Calculated properties

Hf3Zr3O2 (space group P321)
functional: PBE
remark: doubtful: it includes the strain energy of another functional's geometry
energy of formation: -1.36 eV per atom

W2Mo2S5Se3 (space group Cm)
functional: PBE+D3(BJ)
energy of formation: -0.84 eV per atom

Sc2AlGaO6 (space group R3)
functional: LDA
remark: doubtful: it includes the strain energy of another functional's geometry
energy of formation: -3.41 eV per atom

Ga3AsSb2 (space group P3m1)
functional: PET-MAD-S 1.6 (machine-learned potential)
energy of formation: -0.28 eV per atom